Nb (Im-3m), O trapped at a vacancy, O next to 5 Nb | r²SCAN (remark: not checked against measurements) | binding energy Eb between the vacancy and the O interstitial (zero-point vibrations omitted, positive if binding is favourable): 0.75 eV | interstitial O–vacancy binding energy including zero-point energy (positive = attractive): 0.75 eV
cuprite (Cu2O), substitutional Cl impurity at the O site, charge +1, atom: O with 4 Cu at 1.83 to 1.84 Å, 3.6 Å from the defect | r²SCAN | net Bader charge on O in the ground state: -1.10 e | change in O Bader charge relative to the perfect crystal: 0.00 e
amorphous In-Ga oxide (In:Ga = 1:1), hydroxyl's O at interstitial H (charge -1; with two electrons trapped on metals) | r2SCAN ΔSCF (remark: a learned potential made the glass; without the cell's charged background, about 0.2 eV higher per unit of positive charge; some sites may ionize in a larger cell; some sites aren't minima in HSE06; most sites include a lasting rearrangement of the glass; most sites are probably less stable than at charge +1) | site-averaged O 1s CLS (16 sites, site BE minus mean O BE in the defect-free film): 0.95 eV | ΔBE(O 1s) relative to the O mean in the defect-free film (min of 16 sites): 0.32 eV | ΔBE(O 1s) relative to the O mean in the defect-free film (max of 16 sites): 2.22 eV | O 1s core-level binding energy shift relative to the O average in the defect-free film, averaged over the 3 sites bonded to 2 In and 1 Ga: 1.02 eV | O 1s ⟨ΔEb⟩ over the 4 sites with bonds to 3 In (zero at the mean O binding energy of the film without defects): 0.94 eV | O 1s core-level binding energy shift relative to the O average in the defect-free film, averaged over the 3 sites bonded to 1 In and 1 Ga: 0.93 eV
CoSi2 (#225), substitutional Ni impurity at the Si site, rich limits set by the pure elements or spontaneous vacancies, ignoring other compounds | r²SCAN (remark: not checked against measurements) | E_sol(Ni), Co-rich, μ_Ni = E_bulk(Ni): 0.57 eV | E_sol(Ni), Si-rich, μ_Ni = E_bulk(Ni): 1.19 eV